Calculated properties

We ran HISS on the Ga$_{4}$BP$_{4}$Sb(11-20) surface (space group R3m) (d$_{slab}$ = 3.8 Å) (remark: doubtful: this k-mesh is coarse for a metal) and found that its electron affinity is 3.68 eV.
When an isolated sheet of AlGaSe$_{3}$ (space group Cmc2$_{1}$) (2-layer stack) is calculated with r2SCAN+D3(BJ), the electron affinity is 3.97 eV.
When the AuAgRb$_{2}$H$_{6}$(100) surface (space group I4/mmm) (d$_{slab}$ = 8.7 Å) is calculated with WC, the electron affinity is 2.19 eV.
When the AlY$_{4}$Cl$_{5}$(010) surface (space group C2/m) (d$_{slab}$ = 3.7 Å) is calculated with r2SCAN+D3(BJ)-ATM, the electron affinity is 2.81 eV.